According to PBEsol, a single Ru adatom on Ru(0001) with Zr in a quarter of its top layer (remark: the same calculation in r2SCAN+rVV10 missed its lab check on metal adatoms; the added element's arrangement is assumed) has an Eb of the adatom relative to the free atom (negative = bound) of -6.836 eV. At the PBEsol level, a lone Ru adatom on two epitaxial Ni monolayers strained to the in-plane lattice of the underlying Cu(111) (remark: the same calculation in r2SCAN+rVV10 missed its lab check on metal adatoms; the added element's arrangement is assumed) shows an Eb of the adatom relative to the free atom (negative = bound) of -5.492 eV. At the RPBE level, a lone Ru adatom on two epitaxial Cu monolayers strained to the in-plane lattice of the underlying Ir(111) (remark: the same calculation in r2SCAN+rVV10 missed its lab check on metal adatoms; the adatom is metastable, as it's lower once it enters or rearranges the surface; it's partly embedded in the top layer; the added element's arrangement is assumed) shows an Eb of the adatom relative to the free atom (negative = bound) of -2.910 eV. According to r²SCAN+rVV10, a single Ru adatom on Ti(0001) under 1.5% of biaxial tension (remark: this method missed its lab check on metal adatoms) has an Eb of the adatom relative to the free atom (negative = bound) of -6.401 eV. At the PBEsol level, a Ta monomer on W(110) (remark: the same calculation in r2SCAN+rVV10 missed its lab check on metal adatoms) shows an Eb of the adatom relative to the free atom (negative = bound) of -8.028 eV. At the RPBE level, a single Ru adatom on Mo(110) under 3% of biaxial compression (remark: the same calculation in r2SCAN+rVV10 missed its lab check on metal adatoms) shows an Eb of the adatom relative to the free atom (negative = bound) of -5.741 eV. According to PBEsol, one Ru atom adsorbed on two epitaxial Ru monolayers constrained to the in-plane lattice of their Rh(111) substrate (remark: the same calculation in r2SCAN+rVV10 missed its lab check on metal adatoms; the added element's arrangement is assumed) has an Eb of the adatom relative to the free atom (negative = bound) of -6.196 eV. At the r²SCAN+rVV10 level, an isolated Mo adatom on Ta(110) with 25% Co in the top layer (remark: this method missed its lab check on metal adatoms; the adatom is metastable, as it's lower once it enters or rearranges the surface; the slab's magnetism may be an artefact; the added element's arrangement is assumed) shows an Eb of the adatom relative to the free atom (negative = bound) of -5.052 eV. According to PBEsol, one Mn atom adsorbed on Si(111) with each topmost Si atom capped by a single H (remark: the same calculation in r2SCAN+rVV10 missed its lab check on metal adatoms; the adatom is metastable, as it's lower once it enters or rearranges the surface) has an Eb of the adatom relative to the free atom (negative = bound) of -1.934 eV. At the rev-vdW-DF2 level, a single adatom of Sn on a one-layer-thick MoS2 sheet (remark: the same calculation in r2SCAN+rVV10 missed its lab check on metal adatoms; functionals disagree on its spin) shows an Eb of the adatom relative to the free atom (negative = bound) of -1.210 eV. At the RPBE level, a single Pt_ad on clean NiSi(010) (standard Pnma setting, b shorter than a and c) (remark: the same calculation in r2SCAN+rVV10 missed its lab check on metal adatoms; the thin slab distorts; the surface is metastable, as it has a lower form) shows an Eb of the adatom relative to the free atom (negative = bound) of -5.848 eV. At the PBEsol level, a H monomer on Ag(111) (remark: not checked against measurements) shows an Eb of the adatom relative to the free atom (negative = bound) of -2.299 eV.